formula	space group	method	result
Cu₂SiTe₃	Cc	a photovoltaic cell's simulation (drift-diffusion, with HSE06's gap and AMSET on r²SCAN's bands)	cell efficiency under the laser at 520 nm 11.3 %; fill factor under the laser at 520 nm 69 %; short-circuit current per watt under the laser at 520 nm 417 mA/W; open-circuit voltage under the laser at 520 nm 0.39 V
PtSe	P42/mmc	a photovoltaic cell's simulation (drift-diffusion, with HSE06's gap and AMSET on r²SCAN's bands)	cell efficiency under the laser at 520 nm 19.1 %; fill factor under the laser at 520 nm 77 %; short-circuit current per watt under the laser at 520 nm 393 mA/W; open-circuit voltage under the laser at 520 nm 0.63 V
liberite (BeLi₂SiO₄)	-	a photovoltaic cell's simulation (drift-diffusion, with HSE06's gap and AMSET on r²SCAN's bands)	cell efficiency under the laser at 520 nm 0.00 %
Al₄GaSb₅	Imm2	a photovoltaic cell's simulation (drift-diffusion, with HSE06's gap and AMSET on r²SCAN's bands)	cell efficiency under the laser at 520 nm 34.6 %; fill factor under the laser at 520 nm 83 %; short-circuit current per watt under the laser at 520 nm 415 mA/W; open-circuit voltage under the laser at 520 nm 1.00 V